| Crystal | Case | Functional | Remark | Result |
|---|---|---|---|---|
| C-type (bixbyite) In2O3(111) without adsorbates | surface In atom (bonded to 6 O; 0.8 Å below the surface's top heavy atom) | HSE06 ΔSCF on r2SCAN+rVV10 geometries | its calibration, in a metal, may not carry over | vacuum-referenced In 3d5/2 core-level binding energy calibrated against one experimental peak 448.84 eV |
| bare amorphous InGaZnO4 | surface In atom (bonded to 4 O, and to N of the adsorbate; 1.1 Å below the adsorbate-free surface's top heavy atom) beside intact adsorbed Hf(NMe2)4, coverage 0.86 per nm² | HSE06 ΔSCF on r2SCAN+rVV10 geometries | its lab check passed, but had no case like this; one small patch, and a learned potential made the glass; partly dissociated, with a bond stretched by over 18%; its calibration, in a metal, may not carry over | E_B(In 3d5/2) (adsorbate-free surface E_vac = 0, calibrated to one experimental line) 450.30 eV |
| α-cristobalite SiO2(101) surface with 4.9 single silanol groups per nm² | In atom (bonded to 3 Cl, and to O of the surface) of intact adsorbed InCl3, areal coverage of 0.61 per square nanometer | r2SCAN ΔSCF on r2SCAN+rVV10 geometries | its lab check passed, but had no case like this; its calibration, in a metal, may not carry over | E_B(In 3d5/2) (adsorbate-free surface E_vac = 0, calibrated to one experimental line) 451.85 eV |